First-principles data

formula, system, functional, remark, result
amorphous In-Ga-O with In:Ga = 2:1, "In atom (neighbours O at 2.12, 2.17, 2.20, 2.23 and 2.48 Å; H at 1.83 Å; nearest metal In at 3.23 Å; 1.83 Å from the defect) at interstitial H (charge -1; as H on metal; nearest metals In at 1.8 Å, In at 2.0 Å, In at 3.0 Å, In at 3.4 Å and Ga at 3.5 Å)", LAK on r2SCAN geometries, "such values missed their lab check, which had only other elements; a learned potential made the glass; usually not the lowest form at this charge; includes a lasting rearrangement of the glass", ¹¹⁵In C_Q 217 MHz; asymmetry parameter η of the electric field gradient tensor 0.82
amorphous In-Ga-Zn oxide (In:Ga:Zn = 1:2:1), "In atom (bonded to 6 O at 2.09 to 2.22 Å), defect-free, quenched sample 5", r2SCAN meta-GGA, "such values missed their lab check, which had only other elements; a learned potential made the glass", ¹¹⁵In C_Q -124 MHz; asymmetry parameter η of the electric field gradient tensor 0.89
non-crystalline In–Ga–Zn oxide with [In]:[Ga]:[Zn] = 2:1:2, "In atom (bonded to 5 O at 2.13 to 2.16 Å), quenched, defect-free, sample ID 6", r2SCAN meta-GGA, "such values missed their lab check, which had only other elements; a learned potential made the glass", ¹¹⁵In C_Q -183 MHz; asymmetry parameter η of the electric field gradient tensor 0.40
amorphous In-Zn-O with In:Zn = 2:1, "In atom (bonded to 5 O; 3.60 Å from the defect) at an O vacancy with one H 2.7 Å away (charge -1; as H on metal; the missing O was bonded to 3 In and 1 Zn; the metals nearest to the vacant site are In at 1.5 Å, In at 2.1 Å, Zn at 2.2 Å, In at 2.4 Å and In at 3.7 Å)", r2SCAN meta-GGA, "such values missed their lab check, which had only other elements; a learned potential made the glass; it may ionize in a larger cell; metals trap two of the electrons, and in HSE06 such forms are almost never as stable as charge +1", ¹¹⁵In C_Q 281 MHz; asymmetry parameter η of the electric field gradient tensor 0.46
non-crystalline In–Ga–Zn oxide with [In]:[Ga]:[Zn] = 3:1:1, "In atom (bonded to 5 O; 2.47 Å from the defect) at an O vacancy (charge +2; the missing O was bonded to 4 In; nearest metals In at 2.2 Å, In at 2.4 Å, In at 2.5 Å, In at 2.8 Å and Zn at 3.3 Å)", HSE06 on r2SCAN geometries, "such values missed their lab check, which had only other elements; a learned potential made the glass; includes a lasting rearrangement of the glass", ¹¹⁵In C_Q 177 MHz
non-crystalline In–Ga–Zn oxide with [In]:[Ga]:[Zn] = 10:1:1, "In atom (bonded to 6 O at 2.08 to 2.34 Å), quenched, defect-free, sample ID 6", r2SCAN meta-GGA, "such values missed their lab check, which had only other elements; a learned potential made the glass", ¹¹⁵In C_Q -219 MHz; asymmetry parameter η of the electric field gradient tensor 0.70
amorphous In-Ga oxide (In:Ga = 1:2), "In atom (bonded to 6 O at 2.08 to 2.33 Å), defect-free, quenched sample 3", r2SCAN meta-GGA, "such values missed their lab check, which had only other elements; a learned potential made the glass; the sign means little, as η is near 1", ¹¹⁵In C_Q 247 MHz; asymmetry parameter η of the electric field gradient tensor 0.99
non-crystalline In–Ga–Zn oxide with [In]:[Ga]:[Zn] = 4:1:1, "In atom (bonded to 5 O; 3.91 Å from the defect) at interstitial H (charge +1; as a hydroxyl; nearest metals Ga at 2.7 Å, In at 2.7 Å, In at 2.8 Å, In at 2.9 Å and In at 3.0 Å)", HSE06 on r2SCAN geometries, "such values missed their lab check, which had only other elements; a learned potential made the glass; includes a lasting rearrangement of the glass", ¹¹⁵In C_Q -383 MHz
amorphous In-Ga-O with In:Ga = 1:1, "In atom (bonded to 5 O at 2.06 to 2.23 Å), quenched, defect-free, sample ID 6", r2SCAN meta-GGA, "such values missed their lab check, which had only other elements; a learned potential made the glass", ¹¹⁵In C_Q 352 MHz; asymmetry parameter η of the electric field gradient tensor 0.25
amorphous In-Zn-O with In:Zn = 1:2, "In atom (bonded to 5 O and 1 H; to 6 O without the defect; 2.33 Å from the defect) at an O vacancy with one H 2.9 Å away (charge -1; as H on metal; the missing O was bonded to 1 In and 3 Zn; the metals nearest to the vacant site are Zn at 1.5 Å, Zn at 1.6 Å, Zn at 1.9 Å, In at 2.7 Å and In at 2.9 Å)", LAK on r2SCAN geometries, "such values missed their lab check, which had only other elements; a learned potential made the glass; metals trap two of the electrons, and in HSE06 such forms are almost never as stable as charge +1", ¹¹⁵In C_Q 296 MHz
amorphous In-Zn oxide (In:Zn = 5:1), "In atom (bonded to 6 O; 3.91 Å from the defect) at an O vacancy (charge 0; the missing O was bonded to 3 In; nearest metals In at 1.8 Å, In at 1.9 Å, In at 2.4 Å, Zn at 3.0 Å and In at 3.8 Å)", HSE06 on r2SCAN geometries, "such values missed their lab check, which had only other elements; a learned potential made the glass", ¹¹⁵In C_Q 337 MHz
amorphous In-Ga-O with In:Ga = 3:1, "In atom (bonded to 6 O; to 5 O without the defect; 3.70 Å from the defect) at an O vacancy (charge +2; the missing O was bonded to 4 In; nearest metals In at 2.2 Å, In at 2.4 Å, In at 2.7 Å, In at 2.7 Å and In at 3.3 Å)", HSE06 on r2SCAN geometries, "such values missed their lab check, which had only other elements; a learned potential made the glass; includes a lasting rearrangement of the glass", ¹¹⁵In C_Q 190 MHz